crystal, system, method, remark, result
Y on the Al site at the 180° domain boundary on the (21-30) plane in wurtzite AlN, "defect of charge 0, one per 82 Å² of domain wall, +2% biaxial strain at right angles to the polar axis, IDB* advancing by moving its pre-existing kinks (one every 2½ cells)", PBEsol on r²SCAN+rVV10 geometries, not checked against measurements, "binding energy of the defect to the domain wall, positive for attraction 0.157 eV; abs(E_domain 1 − E_domain 2) of the defect 0.000 eV"
O on the N site at the 180° domain boundary on the (21-30) plane in wurtzite AlN, "defect of charge +1, one per 83 Å² of domain wall, +4% biaxial strain at right angles to the polar axis, IDB* advancing by moving its pre-existing kinks (one every 2½ cells)", r²SCAN on r²SCAN+rVV10 geometries, "not checked against measurements; uncorrected for its images' field, which can attract the wall", "binding energy of the defect to the domain wall, positive for attraction 0.101 eV; abs(E_domain 1 − E_domain 2) of the defect 0.000 eV"
vacant O site at the 180° domain wall lying in the (100) plane of the polar o-phase (Pca2₁) of ZrO2, "with the tetragonal pattern reversed and the polar layers in register, charge +2, defect at (0.25, 0.75, 0.25) of the non-polar parent's cell, 3-fold O site, one defect per 51 Å² of wall", PBEsol on r²SCAN+rVV10 geometries, "not checked against measurements; the wall slides freely from some places; the wall is held partway through a step, so it depends on the defects' spacing; uncorrected for its images' field, which can attract the wall", "binding energy of the defect to the domain wall, positive for attraction 1.001 eV"
"Sc on the Hf sublattice at the 180° domain boundary on (100) in polar orthorhombic HfO2 (Pca2_1, No. 29)", "with the tetragonal pattern reversed and the polar layers in register, charge -1, defect at (0, 0, 0) of the non-polar parent's cell, one defect per 51 Å² of wall", PBEsol on r²SCAN+rVV10 geometries, "not checked against measurements; uncorrected for its images' field, which can attract the wall", "binding energy of the defect to the domain wall, positive for attraction 0.086 eV; abs(E_domain 1 − E_domain 2) of the defect 0.000 eV"
substitutional Sc on the Ti site at the 180° domain wall lying in the (100) plane of tetragonal PbTiO3, "coherently strained on SrTiO3, defect in the -1 charge state at (0.5, 0.5, 0.5) of the non-polar reference cell, areal defect density on the wall 1/65 Å⁻²", r²SCAN on r²SCAN+rVV10 geometries, "not checked against measurements; uncorrected for its images' field, which can attract the wall", "binding energy of the defect to the domain wall, positive for attraction 0.109 eV; abs(E_domain 1 − E_domain 2) of the defect 0.000 eV"
Ga on the Al site at the 180° domain boundary on the (10-10) plane in wurtzite AlN, "inversion boundary IDB* with zigzag structure, defect with q = 0, periodic wall area 185 Å² per defect", r²SCAN+rVV10, not checked against measurements, "binding energy of the defect to the domain wall, positive for attraction 0.001 eV; abs(E_domain 1 − E_domain 2) of the defect 0.000 eV"
La_Hf + V_O complex at the (110)-plane 180° domain wall in Pca2₁ orthorhombic Hf0.5Zr0.5O2, "tetragonal pattern inverted, polar layers in registry, alternating-layer cation order along c, q = +1, defect sites (0, 0, 0) and (0.25, -0.25, 0.25) in the nonpolar reference cell, 3-coordinate O site, 1 complex per 74 Å² of DW", LDA on r²SCAN+rVV10 geometries, "not checked against measurements; the defect changes its form as the wall passes; a layer can be half reversed, so the wall's places are only nominal; uncorrected for its images' field, which can attract the wall", "binding energy of the defect to the domain wall, positive for attraction 0.972 eV"
substitutional F on the O site at the (101)-oriented head-to-tail 90° domain wall of tetragonal PbTiO3, "defect of charge +1 located at (0.5, 0.5, 0) in the paraelectric parent cell, one per 89 Å² of wall area", LDA on r²SCAN+rVV10 geometries, "not checked against measurements; the periodic cell distorts the wall's potential step; uncorrected for its images' field, which can attract the wall", "binding energy of the defect to the domain wall, positive for attraction 0.178 eV; abs(E_domain 1 − E_domain 2) of the defect 0.053 eV"
Sc in place of Al paired with a vacancy of N at the 180° domain wall on (11-20) in wurtzite AlN, "the armchair inversion boundary, charge +1, defect at (0.333, 0.667, 0) and (0.333, 0.667, -0.5) of the non-polar parent's cell, one defect per 107 Å² of wall", PBEsol on r²SCAN+rVV10 geometries, "not checked against measurements; uncorrected for its images' field, which can attract the wall", "binding energy of the defect to the domain wall, positive for attraction 0.199 eV; abs(E_domain 1 − E_domain 2) of the defect 0.181 eV"
vacant O site at the 180° domain wall lying in the (010) plane of the polar o-phase (Pca2₁) of Hf0.5Zr0.5O2, "with the tetragonal pattern reversed and the polar layers in register, which is locally Pbca, cations ordered in planes that alternate along c, at +1% biaxial strain across the polar axis, charge 0, defect at (0.25, 0.25, 0.25) of the non-polar parent's cell, 4-fold O site, one defect per 53 Å² of wall", r²SCAN+rVV10, not checked against measurements, "binding energy of the defect to the domain wall, positive for attraction 0.009 eV; abs(E_domain 1 − E_domain 2) of the defect 0.019 eV"
proton bound to O at the 180° domain wall on (11-20) in R3c LiNbO3, "Y domain wall, defect in charge state +1 at fractional (0.875, 0.25, 0.625) of the non-polar rhombohedral parent cell, 82 Å² of wall area per defect", LDA on r²SCAN+rVV10 geometries, "not checked against measurements; uncorrected for its images' field, which can attract the wall", "binding energy of the defect to the domain wall, positive for attraction 0.060 eV; abs(E_domain 1 − E_domain 2) of the defect 0.003 eV"
"Gd on the Hf sublattice at the 180° domain boundary on (010) in polar orthorhombic HfO2 (Pca2_1, No. 29)", "tetragonal order parameter of opposite sign on the two sides, polar layers in registry, local Pbca stacking, charge q = -1, defect at (0, 0, 0) referred to the nonpolar parent cell, 53 Å² of wall per defect", r²SCAN on r²SCAN+rVV10 geometries, "not checked against measurements; uncorrected for its images' field, which can attract the wall", "binding energy of the defect to the domain wall, positive for attraction 0.054 eV; abs(E_domain 1 − E_domain 2) of the defect 0.001 eV"
substitutional Mg–Hf pair on Al sites at the 180° (21-30) domain wall of wurtzite AlN, "IDB* model, kink interval 2½ cells, step mechanism: kink motion, charge: 0, sites: (0.333, 0.667, 0) and (-0.333, 0.333, -0.5) in nonpolar parent cell coordinates, wall area per defect: 82 Å²", r²SCAN+rVV10, not checked against measurements, "binding energy of the defect to the domain wall, positive for attraction 0.038 eV; abs(E_domain 1 − E_domain 2) of the defect 0.077 eV"
B on the Al site at the 180° domain boundary on the (21-30) plane in wurtzite AlN, "IDB* inversion domain boundary, kinks every 2½ unit cells, wall step by motion of these kinks, defect charge 0, 1 defect per 82 Å² of wall", r²SCAN+rVV10, not checked against measurements, "binding energy of the defect to the domain wall, positive for attraction 0.217 eV; abs(E_domain 1 − E_domain 2) of the defect 0.000 eV"
Gd in place of Al at the 180° domain wall on (11-20) in wurtzite AlN, "the armchair inversion boundary, charge 0, one defect per 107 Å² of wall", r²SCAN on r²SCAN+rVV10 geometries, not checked against measurements, "binding energy of the defect to the domain wall, positive for attraction 0.037 eV; abs(E_domain 1 − E_domain 2) of the defect 0.000 eV"
vacant O site at the 180° domain wall lying in the (010) plane of the polar o-phase (Pca2₁) of HfO2, "tetragonal mode preserved across the wall, polar layers in registry, charge state +1, defect at (0.25, 0.75, 0.25) in the nonpolar parent cell, 3-fold coordinated O site, one defect per 53 Å² of wall", r²SCAN on r²SCAN+rVV10 geometries, "not checked against measurements; a lower form on the path isn't counted; uncorrected for its images' field, which can attract the wall", "binding energy of the defect to the domain wall, positive for attraction 0.074 eV"
B_Al + O_N complex at the (11-20)-plane 180° domain wall in wurtzite AlN, "armchair IDB, q = +1, defect sites (0.333, 0.667, 0) and (-0.333, 0.333, 0) in the nonpolar reference cell, 1 complex per 107 Å² of boundary", PBEsol on r²SCAN+rVV10 geometries, "not checked against measurements; uncorrected for its images' field, which can attract the wall", "binding energy of the defect to the domain wall, positive for attraction 0.435 eV; abs(E_domain 1 − E_domain 2) of the defect 0.000 eV"
Hi⁺ bonded to O at the 180° domain boundary on the (010) plane in polar Pca2₁ ZrO2, "tetragonal mode preserved across the wall, polar layers in registry, charge state +1, defect at (0.25, 0.75, 0.25) in the nonpolar parent cell, 3-fold coordinated O site, one defect per 54 Å² of wall", r²SCAN+rVV10, "not checked against measurements; the proton changes its anion as the wall passes; the wall slides freely from some places; a lower form on the path isn't counted; uncorrected for its images' field, which can attract the wall", "binding energy of the defect to the domain wall, positive for attraction -0.009 eV"
"Y on the Hf sublattice at the 180° domain boundary on (010) in polar orthorhombic HfO2 (Pca2_1, No. 29)", "tetragonal order parameter of opposite sign on the two sides, polar layers in registry, local Pbca stacking, charge q = -1, defect at (0, 0, 0) referred to the nonpolar parent cell, 53 Å² of wall per defect", r²SCAN on r²SCAN+rVV10 geometries, "not checked against measurements; uncorrected for its images' field, which can attract the wall", "binding energy of the defect to the domain wall, positive for attraction 0.044 eV; abs(E_domain 1 − E_domain 2) of the defect 0.002 eV"
P on the N site at the 180° domain boundary on the (21-30) plane in wurtzite AlN, "IDB* inversion domain boundary, kinks every 2½ unit cells, wall step by motion of these kinks, defect charge 0, 1 defect per 82 Å² of wall", HSE06 on r²SCAN+rVV10 geometries, not checked against measurements; a deeper place may be missing, "binding energy of the defect to the domain wall, positive for attraction 0.055 eV"
"In on the Hf sublattice at the 180° domain boundary on (010) in polar orthorhombic Hf0.5Zr0.5O2 (Pca2_1, No. 29)", "Pbca-like wall with tetragonal mode reversed and polar layers in registry, layered cation order along c, q = -1, defect at (0, 0, 0) in the nonpolar parent cell, one defect per 53 Å² of wall", PBEsol on r²SCAN+rVV10 geometries, "not checked against measurements; uncorrected for its images' field, which can attract the wall", "binding energy of the defect to the domain wall, positive for attraction 0.030 eV; abs(E_domain 1 − E_domain 2) of the defect 0.000 eV"
Ge in place of Ga at the 180° domain wall on (10-10) in wurtzite GaN, "the zigzag inversion boundary IDB*, charge +1, one defect per 99 Å² of wall", HSE06 on r²SCAN+rVV10 geometries, "not checked against measurements; uncorrected for its images' field, which can attract the wall", "binding energy of the defect to the domain wall, positive for attraction 0.105 eV; abs(E_domain 1 − E_domain 2) of the defect 0.000 eV"
Lu on the Al site at the 180° domain boundary on the (10-10) plane in wurtzite AlN, "inversion boundary IDB* with zigzag structure, defect with q = 0, periodic wall area 93 Å² per defect", LDA on r²SCAN+rVV10 geometries, not checked against measurements, "binding energy of the defect to the domain wall, positive for attraction 0.041 eV; abs(E_domain 1 − E_domain 2) of the defect 0.000 eV"
Ti in place of Hf at the 180° domain wall on (010) in polar orthorhombic (Pca21) HfO2, "with the tetragonal pattern kept and the polar layers in register, charge 0, defect at (0, 0, 0) of the non-polar parent's cell, one defect per 53 Å² of wall", PBEsol on r²SCAN+rVV10 geometries, not checked against measurements, "binding energy of the defect to the domain wall, positive for attraction 0.256 eV; abs(E_domain 1 − E_domain 2) of the defect 0.001 eV"
Sc_Ga + O_N complex at the (21-30)-plane 180° domain wall in wurtzite GaN, "IDB* model, kink interval 2½ cells, step mechanism: kink motion, charge: +1, sites: (0.333, 0.667, 0) and (0.333, 0.667, -0.5) in nonpolar parent cell coordinates, wall area per defect: 87 Å²", HSE06 on r²SCAN+rVV10 geometries, "not checked against measurements; uncorrected for its images' field, which can attract the wall", "binding energy of the defect to the domain wall, positive for attraction 0.096 eV; abs(E_domain 1 − E_domain 2) of the defect 0.298 eV"
"N replacing a host O atom at the head-to-tail 90° domain wall lying in the (011) plane of orthorhombic HfO2 (Pca2_1, No. 29)", "a twin that exchanges b and c, by the operation (a,c,b), charge -1, defect at (0.25, 0.75, 0.25) of the non-polar parent's cell, O site 3-fold in one domain and 4-fold in the other, one defect per 74 Å² of wall", LDA on r²SCAN+rVV10 geometries, "not checked against measurements; the periodic cell distorts the wall's potential step; the wall slides freely from some places; a deeper place may be missing; uncorrected for its images' field, which can attract the wall", "binding energy of the defect to the domain wall, positive for attraction 0.062 eV"
C on the N site at the 180° domain boundary on the (10-10) plane in wurtzite AlN, "inversion boundary IDB* with zigzag structure, defect with q = -1, periodic wall area 185 Å² per defect", r²SCAN on r²SCAN+rVV10 geometries, "not checked against measurements; uncorrected for its images' field, which can attract the wall", "binding energy of the defect to the domain wall, positive for attraction 0.033 eV; abs(E_domain 1 − E_domain 2) of the defect 0.000 eV"
Li on the Zn site at the 180° domain boundary on the (21-30) plane in wurtzite ZnO, "IDB* inversion domain boundary, kinks every 2½ unit cells, wall step by motion of these kinks, defect charge -1, 1 defect per 89 Å² of wall", HSE06 on r²SCAN+rVV10 geometries, "not checked against measurements; uncorrected for its images' field, which can attract the wall", "binding energy of the defect to the domain wall, positive for attraction 0.062 eV; abs(E_domain 1 − E_domain 2) of the defect 0.000 eV"
H⁺ bonded to O at the 180° (11-20) domain wall in wurtzite ZnO, "wall: armchair IDB, defect charge: +1, wall area per defect: 116 Å²", PBEsol on r²SCAN+rVV10 geometries, "not checked against measurements; the defect partly reverses its neighbours; uncorrected for its images' field, which can attract the wall", "binding energy of the defect to the domain wall, positive for attraction 0.317 eV; abs(E_domain 1 − E_domain 2) of the defect 0.000 eV"
t-PbTiO3 with V_O at the 180° DW on (100), "coherently strained on SrTiO3, defect in the +2 charge state at (0.5, 0, 0.5) of the non-polar reference cell, areal defect density on the wall 1/65 Å⁻²", HSE06 on r²SCAN+rVV10 geometries, "not checked against measurements; uncorrected for its images' field, which can attract the wall", "binding energy of the defect to the domain wall, positive for attraction 0.237 eV; abs(E_domain 1 − E_domain 2) of the defect 0.002 eV"
"La on the Hf sublattice at the 180° domain boundary on (100) in polar orthorhombic HfO2 (Pca2_1, No. 29)", "DW type: tetragonal pattern conserved with no polar-layer offset, charge: -1, defect position in nonpolar parent cell: (0, 0, 0), DW area per defect: 51 Å²", PBEsol on r²SCAN+rVV10 geometries, "not checked against measurements; the wall slides freely from some places; the fixed cell favours places midway through a step; uncorrected for its images' field, which can attract the wall", "binding energy of the defect to the domain wall, positive for attraction 0.165 eV"
substitutional B–Sc pair on Ga sites at the 180° (10-10) domain wall of wurtzite GaN, "zigzag IDB*, q = 0, defect sites (0.333, 0.667, 0) and (-0.667, -0.333, 0) in the nonpolar parent cell, 1 defect per 99 Å²", r²SCAN on r²SCAN+rVV10 geometries, not checked against measurements, "binding energy of the defect to the domain wall, positive for attraction 0.263 eV; abs(E_domain 1 − E_domain 2) of the defect 0.000 eV"